First-principles data

With DFT-PBEsol, we obtain for the [0-11] step (for a miscut toward (100)) on the (211) surface of wolfram (Im-3m) (vicinal (833), 10.0 Å terraces, step height 1 ML, no reconstruction, W site with CN = 7 for r_cut = 3.28 Å) an outward displacement from the bulk site (normal to the vicinal surface) of -0.21 Å, a mean change in its bond lengths from the bulk of -3.5 % and a centre of its occupied d states (relative to the Fermi level) of -2.15 eV.